First-principles data

| crystal | system | method | remark | result |
|---|---|---|---|---|
| N adsorbed on clean Ag(111), coverage 1.2 nm⁻² | reaction N(g) → N(surface), 0.86 nm² cell | r2SCAN+rVV10 | this method missed its lab check | mean reaction energy (from zero up to this coverage) -1.91 eV |
| initially unpassivated InP(110) with bromine adsorbed to an areal density of 1.4 atoms/nm² | reaction 1/2 Br2(g) → Br(surface), 1.47 nm² cell | RPA@PBEsol//r2SCAN+rVV10 | r2SCAN+rVV10 missed its lab check on metals | mean reaction energy (from zero up to this coverage) -1.32 eV |
| HF/β-Si3N4(0001) (reconstructed, initially bare, HF coverage 6.0 nm⁻²) | reaction HF(g) → HF(surface, split or whole), 1.50 nm² cell | r2SCAN+rVV10 | not checked against measurements; a rebuilt layer, which a real surface needn't reach; its edge-sharing tetrahedra may be unusually reactive | mean reaction energy (from zero up to this coverage) -4.21 eV; mean reaction energy (from 4.7 per nm² up to this coverage) -4.42 eV |
| initially bare Ge(100), with buckled dimers (p(2×2)), after adsorbing 9.4 I per nm² | reaction I(g) → I(surface), 1.28 nm² cell | HSE06//r2SCAN+rVV10 | r2SCAN+rVV10 missed its lab check on metals; a rebuilt layer, which a real surface needn't reach | mean reaction energy (from zero up to this coverage) -1.92 eV |
| I-adsorbed Si(100) (θ = 8.5 I/nm², clean starting surface: p(2×2), buckled dimers) | reaction I(g) → I(surface), 1.18 nm² cell | rev-vdW-DF2//r2SCAN+rVV10 | r2SCAN+rVV10 missed its lab check on metals; a rebuilt layer, which a real surface needn't reach | mean reaction energy (from zero up to this coverage) -2.45 eV |
| diamond(111), with one H on each top C atom, after replacing 13.7 H per nm² by Cl | reaction H(surface) + 1/2 Cl2(g) → Cl(surface) + 1/2 H2(g), 0.88 nm² cell | rev-vdW-DF2//r2SCAN+rVV10 | r2SCAN+rVV10 missed its lab check on metals; this coverage is unstable against its neighbours, or a lower structure was missed | mean reaction energy (from zero up to this coverage) 1.17 eV |
| I adsorbed on clean W(110), coverage 10.6 nm⁻² | reaction 1/2 I2(g) → I(surface), 0.85 nm² cell | RPBE//r2SCAN+rVV10 | r2SCAN+rVV10 missed its lab check; a rebuilt layer, which a real surface needn't reach | mean reaction energy (from zero up to this coverage) -0.72 eV; mean reaction energy (from 7.1 per nm² up to this coverage) 0.75 eV |
| Br adsorbed on clean Ir(100), coverage 13.6 nm⁻² | reaction 1/2 Br2(g) → Br(surface), 1.18 nm² cell | r2SCAN+rVV10 | this method missed its lab check; a rebuilt layer, which a real surface needn't reach | mean reaction energy (from zero up to this coverage) -1.35 eV; mean reaction energy (from 10.2 per nm² up to this coverage) -0.45 eV |
| initially unpassivated ZrN(100) with sulfur adsorbed to an areal density of 7.2 atoms/nm² | reaction H2S(g) → S(surface) + H2(g), 0.84 nm² cell | RPBE//r2SCAN+rVV10 | not checked against measurements; a rebuilt layer, which a real surface needn't reach; the slab may be too thin | mean reaction energy (from zero up to this coverage) -1.16 eV |
| initially bare GaN(10-10), after adsorbing 8.1 H per nm² | reaction H(g) → H(surface), 0.99 nm² cell | rev-vdW-DF2//r2SCAN+rVV10 | not checked against measurements | mean reaction energy (from zero up to this coverage) -3.32 eV |